Simulation summary

gaseous VCl3(NiPr2), name: trichloro(diisopropylamido)vanadium / G0W0@ωB97X-D3(BJ)//ωB97X-D3(BJ) (remark: not checked against measurements) / binding energy of occupied level 31 counted down from the HOMO, degenerate levels counted once 24.2 eV / binding energy of occupied level 32 counted down from the HOMO, degenerate levels counted once 25.7 eV / binding energy of occupied level 33 counted down from the HOMO, degenerate levels counted once 28.5 eV